DFT results

Formula	Space group	Case	Functional	Result
As2 Ge1 La6	Amm2	-	SevenNet-0 (machine-learned potential)	bulk modulus B_0 52 GPa
GdMnRuPb2	I-4m2	-	SOGGA11	DOS within ~0.2 eV of E_F 0.957 states/eV per atom; degree of spin polarisation around E_F -38.97 %; highest spin magnetic moment among all atomic sites 6.819 Bohr magnetons
As1 Ba1 Cd1 F1	P4/nmm	ε_[001] = +0.75%, uniaxial	DFT-HSE06	calculated energy gap 1.72 eV
silver dicyanamide (AgC2N3)	Pnma	ε_biax = +2.4% in the (100) plane, all other strains zero	DFT-HSE06	calculated direct band gap 5.101 eV